Simulation summary

r2SCAN+rVV10 predicts that RbLi2Sb [Pmmn] has a mean electron mass of 0.29 electron masses.